Simulation summary

crystal, system, method, remark, "H_rel (298 K, separated reactants as zero) [kJ/mol]"
the product complex of the gas-phase protolysis InCl2I + HI → InClI2 + HCl, singlet, PBE0-D3(BJ)//ωB97X-D3(BJ), not checked against measurements, -59.6
entrance-channel complex of the gas-phase IrH(PF3)3 + CH3OH → IrH2(CH3O)(PF3)3 oxidative addition, singlet, ωB97M-V//ωB97X-D3(BJ), not checked against measurements; strong spin-orbit coupling is left out, -41.3
intermediate of the gas-phase protolysis Pt(CH3)2(cod) + PH3 → Pt(CH3)(PH2)(cod) + CH4, "singlet, whose only reacting bonds are the old Pt-C and the new Pt-P; cod: 1,5-cyclooctadiene", r2SCAN-D4//ωB97X-D3(BJ), not checked against measurements, 43.7
reactant complex of the gas-phase protolysis Al(CH3CH(CH3)O)(CH3)2 + CH3C(O)OH → Al(CH3C(O)O)(CH3)2 + CH3CH(CH3)OH, singlet, r2SCAN-D4//ωB97X-D3(BJ), not checked against measurements, -52.9
reactant complex of the gas-phase oxidative addition Rh(C2H4)(acac) + PH3 → RhH(C2H4)(acac)(PH2), singlet; acac: acetylacetonate, PW6B95-D3(BJ)//ωB97X-D3(BJ), not checked against measurements, -167.8
BBr(CH3)2···Al(CH3)2Br product complex formed by gas-phase ligand exchange between BBr2CH3 and Al(CH3)3, singlet, PBE0-D3(BJ)//ωB97X-D3(BJ), not checked against measurements, -170.9
entrance-channel complex of the gas-phase ZrHF3 + AlH3 → ZrH2F2 + AlH2F exchange reaction, singlet, ωB97M-V//ωB97X-D3(BJ), not checked against measurements, -135.0
product complex of Al(N(CH3)2)3 + N2H4 → Al(N(CH3)2)2(NH2NH) + HN(CH3)2 (gas-phase protolysis), singlet, ωB97M-V//ωB97X-D3(BJ), not checked against measurements, -115.7
ligand-exchange intermediate for Rh(CH2CHCH2)(CO)2(g) + GeH4(g) → RhH(CO)2(g) + GeH3CH2CHCH2(g), "singlet, whose only reacting bonds are the old Rh-C and the new Rh-H", r2SCAN-D4//ωB97X-D3(BJ), not checked against measurements, -25.3
product-complex minimum on the gas-phase potential energy surface for the protolysis MoH(O)2Cl + H2 → MoH2(O)2 + HCl, singlet, PBE0-D3(BJ)//ωB97X-D3(BJ), not checked against measurements, 107.8
reactant complex of the gas-phase abstraction Ru(acac)2(CO)2 + OH → Ru(CH3C(O)CHC(CH2)O)(acac)(CO)2 + H2O, doublet; acac: acetylacetonate, r2SCAN-D4//ωB97X-D3(BJ), not checked against measurements, -54.0
product complex of the gas-phase silylation Ta((CH3)3CN)(N(CH3)2)3 + SiHCl3 → Ta((CH3)3CN)(N(CH3)2)2(SiCl3) + HN(CH3)2, singlet, PW6B95-D3(BJ)//ωB97X-D3(BJ), not checked against measurements, -48.6
reactant complex (RC) for the abstraction Al(C2H5)3(g) + Cl(g) → Al(CH3CH)(C2H5)2(g) + HCl(g), doublet, PW6B95-D3(BJ)//ωB97X-D3(BJ), not checked against measurements, -248.1
reactant complex for gas-phase abstraction from IrH(PF3)4 by NH2 to give Ir(PF3)4 and NH3, doublet, PBE0-D3(BJ)//ωB97X-D3(BJ), not checked against measurements; strong spin-orbit coupling is left out, -5.2
the product complex of the gas-phase ligand exchange MoF6 + GeH4 → MoHF5 + GeH3F, singlet, PBE0-D3(BJ)//ωB97X-D3(BJ), not checked against measurements, 36.5
product complex of the gas-phase protolysis Ir(EtCp)(CO)2 + HCl → IrCl(CO)2 + EtCpH, singlet; EtCpH: 1-ethylcyclopentadiene, r2SCAN-D4//ωB97X-D3(BJ), not checked against measurements, -42.6